Within r2SCAN, the (11-1) surface of Cs2Hg(TeO3)2 (C2/m) is found to have an E$_{surf}$ of 0.18 J/m2.
A (210)-oriented surface of W$_3$Al (Pm$\bar{3}$n) was studied in r2SCAN, where its E$_{surf}$ equals 3.22 J/m2.
A (210)-oriented surface of RaZrF$_6$ (Fm$\bar{3}$m) was studied in r2SCAN, where its E$_{surf}$ equals 0.32 J/m2.
Within r2SCAN, a (101)-oriented surface of BePdW$_2$O$_8$ (P4$_2$/m) (remark: may be polar) is found to have an E$_{surf}$ of 0.56 J/m2.
The (001) surface of SrErCuFeO5 (P4mm) was studied in r2SCAN+U (remark: may be polar), where its E$_{surf}$ equals 1.36 J/m2.
Within r2SCAN, a (110)-oriented surface of W$_4$Tc (I4/m) is found to have an E$_{surf}$ of 3.61 J/m2.
A (203)-oriented surface of HfTi$_{10}$MnB$_{24}$ (Cmmm) was studied in r2SCAN, where its E$_{surf}$ equals 3.26 J/m2.
A (10$\bar{1}$1)-oriented surface of CsAuCd$_2$ (R3m) was studied in r2SCAN, where its E$_{surf}$ equals 0.44 J/m2.
A (110)-oriented surface of MnGaAl$_2$As$_4$ (I$\bar{4}$2m) was studied in r2SCAN, where its E$_{surf}$ equals 0.75 J/m2.
Within r2SCAN, a (10$\bar{1}$2)-oriented surface of Hf$_2$TaC$_2$N (P6$_3$/mmc) is found to have an E$_{surf}$ of 2.86 J/m2.
Within r2SCAN, a (110)-oriented surface of Co$_3$Si (Cmcm) is found to have an E$_{surf}$ of 2.07 J/m2.
A (11$\bar{2}$0)-oriented surface of KTiTe$_2$ (R$\bar{3}$m) was studied in r2SCAN+rVV10, where its E$_{surf}$ equals 0.41 J/m2.
Within r2SCAN, a (10$\bar{1}$0)-oriented surface of Cd$_3$NiCr$_8$S$_{16}$ (P6$_3$mc) is found to have an E$_{surf}$ of 0.95 J/m2.
A (010)-oriented surface of B$_2$O$_3$ (Cc) was studied in r2SCAN, where its E$_{surf}$ equals 0.75 J/m2. When B2O3 (phase not stated) is measured, the mean surface energy is 0.096 J/m² (solid).
Within r2SCAN, cubic Fr2NaBiBr6(110) (Fm-3m, no. 225) (remark: may be polar) is found to have an E$_{surf}$ of 0.55 J/m2.
Within r2SCAN+D4, the (001) surface of beta-TeO2 (Pbca) is found to have an E$_{surf}$ of 0.21 J/m2.
A (010)-oriented surface of Sr$_2$FeRuO$_6$ (P1) was studied in r2SCAN (remark: may be polar), where its E$_{surf}$ equals 1.42 J/m2.
A (11$\bar{2}$)-oriented surface of W$_2$Al$_4$Si (C2/m) was studied in r2SCAN, where its E$_{surf}$ equals 2.06 J/m2.
Within r2SCAN, a (132)-oriented surface of HfZn$_3$ (Cmcm) is found to have an E$_{surf}$ of 1.66 J/m2.
A (01$\bar{1}$3)-oriented surface of CrMoO$_3$ (P$\bar{3}$) was studied in r2SCAN+U, where its E$_{surf}$ equals 1.83 J/m2.
Within r2SCAN, a (101)-oriented surface of Na$_2$Se$_2$O$_7$ (Pnma) is found to have an E$_{surf}$ of 0.21 J/m2.
A (110)-oriented surface of AgCuAl$_2$S$_4$ (Pc) was studied in r2SCAN (remark: may be polar), where its E$_{surf}$ equals 0.64 J/m2.
A (321)-oriented surface of HfMn$_3$Rh$_4$ (Im$\bar{3}$m) was studied in r2SCAN, where its E$_{surf}$ equals 2.31 J/m2.
The (210) surface of Fe3Al (Fm-3m) was studied in r2SCAN, where its E$_{surf}$ equals 2.20 J/m2.